Calculated properties

compound	case	method	remark	stable charge state with the Fermi level at the VBM of monoclinic HfO2 [e]	thermodynamically stable charge q with EF at EC of monoclinic HfO2 [e]
O vacancy with 2 La in place of 2 Hf beside it near the interface of monoclinic HfO2(001) on amorphous SiO2	0.7 Å into the monoclinic HfO2 from interface 1	r2SCAN	one site in one model; shallow levels aren't counted	0.00	-1